First-principles data

1. O-site Cl dopant in amorphous InGaZnO (In/Ga/Zn = 3/1/1), at an O site originally bonded to Ga at 1.87 Å, In at 2.18 Å, In at 2.25 Å, In at 2.30 Å, Fermi level at the conduction band minimum, against ½Cl2 and ½O2: r2SCAN meta-GGA (remark: a learned potential made the glass; not checked against measurements; one site in one model) formation energy at charge +1 2.34 eV